Hf₄TaSe₁₀ [C2/m], Hᵢ⁰, 30-site supercell by HSE06+D3(BJ) => density of states within about 0.4 eV of the Fermi level 0.160 states/eV per atom
C15 NpIr₂, Sr_Np, site fraction 1/8 by DFT-HSE06 => density of states within about 0.4 eV of the Fermi level 0.624 states/eV per atom, spin polarisation near the Fermi level 41.50 %, net spin moment of the cell 25.94 μB, largest spin moment on one atom 3.659 μB
Ca₃ZnAl₃Sn₂ [P31m] by DFT-PBEsol => density of states within about 0.4 eV of the Fermi level 0.339 states/eV per atom
Ta₄MoSSe₉ [R3m] by DFT (LDA) => density of states within about 0.4 eV of the Fermi level 0.557 states/eV per atom